| compound | symmetry | case | theory | remark | result | observed |
|---|---|---|---|---|---|---|
| B20 PtAl | P213 | +1.5% shear strain between [110] and [001] | r²SCAN | without LO-TO splitting | highest-frequency Γ mode without LO–TO splitting 344 1/cm | - |
| PtPd<sub>2</sub>V | P4/mmm, No. 123 | - | GGA-PBEsol | without LO-TO splitting | highest-frequency Γ mode without LO–TO splitting 222 1/cm | - |
| Zn<sub>8</sub>SeTe<sub>7</sub> | P-42m, No. 111 | - | N12 | - | heat of formation -0.43 eV per atom | - |
| WTiS<sub>3</sub>Se | P3m1, No. 156 | - | rVV10 | - | lowest Γ-point phonon frequency excluding acoustic modes (imaginary reported as negative) 26.10 1/cm | - |
| Y<sub>2</sub>TeSe | R3m, No. 160 | uniaxial [11-20] strain of -1.5% | HSE | - | DOS within ~0.2 eV of E<sub>F</sub> 0.109 states/eV per atom; strain energy 1.689 meV/atom; tension-positive uniaxial stress -1.385 GPa | - |
| InP | P42/mnm | - | r²SCAN | - | density 4.459 g cm⁻³; mean nearest-neighbor separation 2.537 Å; lattice parameter along the a axis 7.201 Å; unit-cell edge length c 4.188 Å; minimum pair distance r<sub>min</sub> around In sites 2.537 Å | InP (F-43m): density = 4.8 g/cm³ (given as specific gravity) |
| YLaMg | I4mm, No. 107 | strained +1.12% in shear between [110] and [001] | GGA-PBEsol | - | DOS within ~0.4 eV of E<sub>F</sub> 1.173 states/eV per atom; strain energy 0.451 meV/atom; stress in shear 0.436 GPa | - |
| InAuMg<sub>4</sub> | I422, No. 97 | - | HSE | - | incompressibility 49 GPa | - |
| SbScSeSTe | Cm, No. 8 | - | HSE06+D3(BJ) | - | volume per atom 25.3 Å3/atom | - |
| SnGeSeTe | R3m, No. 160 | - | DD-r²SCANH | - | calculated band-gap energy 0.65 eV | - |
| PbZnTi<sub>2</sub> | P4/mmm, No. 123 | - | HSEsol | - | elastic stiffness c13 83.86 GPa; elastic stiffness c33 188.5 GPa; elastic stiffness c44 98.68 GPa; Poisson's ratio ν<sub>H</sub> in the Hill approximation 0.246; longitudinal sound velocity v<sub>l</sub> (polycrystalline) 4.920 km s⁻¹; isotropic aggregate V<sub>S</sub> 2.856 km s⁻¹ | - |
| Cd4Cl3FAt4 | I-42m | - | r²SCAN+rVV10+SOC | - | calculated band-gap energy 0.20 eV | - |
| CaAs<sub>2</sub>O<sub>6</sub> | P-31m, No. 162 | - | GGA-PBEsol | - | volume per atom 11.5 Å3/atom | - |
| AlInMg<sub>3</sub>S<sub>6</sub> | R3m, No. 160 | - | r²SCAN+D3(BJ) | - | heat of formation -1.30 eV per atom | - |
| LaSc2NC2 | P-3m1 | - | GGA-PBEsol | without LO-TO splitting | highest-frequency Γ mode without LO–TO splitting 494 1/cm | - |
| Mo<sub>5</sub>Ta | Cmmm, No. 65 | biaxially strained by +2% in the (001) plane | HSE | - | DOS within ~0.2 eV of E<sub>F</sub> 0.390 states/eV per atom; average in-plane normal stress (+ tensile, − compressive) 8.156 GPa | - |
| Cd<sub>5</sub>Se<sub>4</sub>Te | R3m, No. 160 | - | HSE | without LO-TO splitting | highest-frequency Γ mode without LO–TO splitting 197 1/cm | - |
| RbCuSe | I4/mmm | - | GGA-PBEsol | - | directionally averaged hole effective mass (harmonic mean) 2.222 m_0 | - |
| PdNiCo<sub>4</sub>Y<sub>6</sub> | I4/mmm, No. 139 | uniaxial [100] strain of -2.4% | PET-OMat-S (machine-learned potential) | - | lowest Γ-point phonon frequency excluding acoustic modes (imaginary reported as negative) 61.65 1/cm | - |
| GaAuMgSr | R3m, No. 160 | - | MACE-MPA-0 (machine-learned potential) | - | isotropic shear modulus μ (Hill approximation) 15.55 GPa; VRH Young's modulus 38.80 GPa; elastic stiffness c11 84.71 GPa; elastic stiffness c12 31.55 GPa; elastic stiffness c13 14.92 GPa; elastic stiffness c33 16.98 GPa | - |
| In<sub>2</sub>AuPd | P4/mmm, No. 123 | at 10 GPa | r²SCAN | - | lattice parameter along the a axis 3.255 Å; unit-cell edge length c 6.545 Å; density 12.76 g cm⁻³; mean nearest-neighbor separation 2.803 Å; minimum first-shell distance around Pd 2.782 Å; longest Pd–X distance (X = first-shell neighbor) 2.782 Å | - |
| WZrTiN<sub>3</sub> | P-6, No. 174 | - | PBEsol+DMFT | - | largest local d moment surviving at long times in the paramagnet 0.099 μB; instantaneous d-shell moment (maximum over sites) 1.427 μB; effective mass enhancement 1.048 | - |
| Na<sub>2</sub>KSbO<sub>4</sub> | I-42m, No. 121 | - | GGA-PBEsol | - | volume per atom 16.4 Å3/atom | - |
| CaMgPd2Al2 | P-3m1 | - | PET-OMAD-S (machine-learned potential) | - | incompressibility 68 GPa | - |